Computed values

formula	space group	case	functional	remark	result	observed
RbKS(1 0 0) surface	Pnma, no. 62	12.2 Å film	HSE06	-	E_surf 0.2 J/m2	-
La2Ru2GeSi	P4mm, no. 99	neutral ruthenium interstitial, 24-atom cell	r2SCAN	-	D(E) averaged from about 0.4 eV below to about 0.4 eV above EF 0.590 states/eV per atom	-
BeTl2SiTe4	I-42m, no. 121	-	HSE06	-	a-axis length 8.547 Å; unit cell dimension c 6.588 Å; volumetric mass density 6.599 g/cm3; mean NN distance 2.698 Å; min. internuclear distance 2.494 Å	-
MgCd2S3	P3m1	N substituting for S (site 1 of 6), 1 in 18	PBEsol	doubtful: the moment doesn't fit the electron count, so bands are partly filled on this k-mesh	M_tot per cell 0.619 μ_B; largest atomic spin magnetic moment 0.108 μ_B	-
LaIrSn3(1 0 0) surface	I4mm, no. 107	11.9 Å film	HSE06	doubtful	work function 4.0 eV	-
LaNiCuAl2(1 0 0) surface	P4/nmm, no. 129	8.4 Å film	HSE06	-	work function 3.6 eV	-
BaAl2Ti2O8	P-3, no. 147	germanium on the aluminum site, 1 in 4	PBEsol+DMFT	-	largest persistent d-electron local moment in the paramagnet 0.955 μ_B; largest instantaneous d-shell magnetic moment 1.365 μ_B	-
SrCuTeF	P4/nmm, no. 129	yttrium on the strontium site, 25% Y	PBEsol	doubtful: the moment doesn't fit the electron count, so bands are partly filled on this k-mesh	M_tot per cell 0.875 μ_B; largest atomic spin magnetic moment 0.167 μ_B	-
Ni5Al(10-10) surface	P-62m, no. 189	3.7 Å film	r2SCAN+rVV10	-	D(E) averaged from about 0.2 eV below to about 0.2 eV above EF 0.891 states/eV per atom; spin polarization ratio near the Fermi energy -57.57 %; largest atomic spin magnetic moment 0.701 μ_B	-
chalcopyrite CuGaSe2	-	beryllium on the gallium site, 1 in 10	HSE06	-	calculated widest band gap in the vicinity of the Fermi level 1.473 eV; calculated energy separation between the highest filled and lowest empty states 0.000 eV	undoped CuGaSe2 (chalcopyrite, I-42d): band gap 1.68 eV
InSbSnS(11-20) surface	R3m, no. 160	9.5 Å film	PBEsol	-	E_surf 0.3 J/m2	-
Ni6BSn2(1 1 1) surface	Fm-3m, no. 225	8.7 Å film	MACE-MPA-0 (machine-learned potential)	-	E_surf 1.3 J/m2	-
TaCo2Al	Fm-3m, no. 225	tungsten on the tantalum site, 1 in 8	r2SCAN	-	D(E) averaged from about 0.4 eV below to about 0.4 eV above EF 0.188 states/eV per atom; spin polarization ratio near the Fermi energy 97.86 %; M_tot per cell 17 μ_B; largest atomic spin magnetic moment 1.226 μ_B	-
Ta4Mo3Ir	Pmmm, no. 47	neutral iridium monovacancy, 32-atom cell	HISS	-	D(E) averaged from about 0.4 eV below to about 0.4 eV above EF 0.479 states/eV per atom	-
O1-NiO2	P-3m1	Se substituting for O, 1 in 18	LDA	doubtful: it includes the strain energy of another functional's geometry	substitutional energy 1.4 eV	-
La4SbSe2S(1 1 0) surface	Imma, no. 74	15.2 Å film	LDA	doubtful	D(E) averaged from about 0.2 eV below to about 0.2 eV above EF 0.450 states/eV per atom	-
Na5HCl4(11-20) surface	R-3m, no. 166	5.8 Å film	PBEsol	-	E_vac − E_VBM 4.7 eV	-
Ba2LaTaO6	R-3	Se substituting for O, 1 in 18	r2SCAN+D3(BJ)-ATM	-	substitutional energy 3.5 eV	-
NiCu2Al	P4/mmm, no. 123	mercury on the aluminum site, 1 in 8	PBEsol	-	D(E) averaged from about 0.4 eV below to about 0.4 eV above EF 0.411 states/eV per atom	-
Sn3Ge3Si2	Pmm2, no. 25	thallium on the tin site (next to 4 Si), 1 in 12	LDA	doubtful: it includes the strain energy of another functional's geometry	substitutional energy 0.7 eV	-
HfNi2Si2	I4/mmm, no. 139	manganese on the nickel site, 1 in 10	r2SCAN-L	doubtful: it includes the strain energy of another functional's geometry	substitutional energy 0.7 eV	-
BaSr2Au6(10-10) surface	P6/mmm, no. 191	14.2 Å film	r2SCAN	-	E_surf 0.8 J/m2	-
La4Cu4As3P	Imm2, no. 44	-	BEEF-vdW	-	D(E) averaged from about 0.4 eV below to about 0.4 eV above EF 0.644 states/eV per atom	-
Hf3Ru2Ni(1 1 0) surface	P4/mmm, no. 123	11.3 Å film	optPBE-vdW	doubtful: it includes the strain energy of another functional's geometry	E_surf 2.0 J/m2	-